Computed values

crystal	space group	case	functional	conduction band minimum below the vacuum level [eV]
manganese bismuth telluride MnBi2Te4	R-3m, #166	isolated sheet, 1 ML	r2SCAN+rVV10	3.96